We ran hybrid DFT (HSE06) on an AuCaSb(11-20) slab (No. 186) (7.0 Å film) and found that its theoretical bandgap is 0.6 eV.

When La2Cu2Ga (P4/mbm) is calculated with WC, the theoretical bandgap is 0.0 eV.

When a N3WY(100) slab (No. 40) (7.5 Å film) is calculated with DFT (r2SCAN), the theoretical bandgap is 2.4 eV.

We ran hybrid DFT (HSE06) on the (10-11) surface of Ir3Sn4 (R-3m) (3.6 Å film) and found that its theoretical bandgap is 0.0 eV.